Calculated properties

## surface-hydroxylated m-ZrO2(-111) (4.5 OH_br/nm²), surface Zr atom (bonded to 6 O, and to O of the adsorbate; 1.7 Å below the adsorbate-free surface's top heavy atom) beside intact adsorbed acetone, surface concentration Γ = 0.75 nm⁻²
r2SCAN ΔSCF on r2SCAN+rVV10 geometries results
remark: its lab check passed, but had no case like this; its calibration, in a metal, may not carry over; a bond of the surface opens; less sure for a transition metal in a compound
Zr 3d5/2 core-level binding energy (CLBE, from the surface's pre-adsorption vacuum level, aligned to one measured peak): 185.98 eV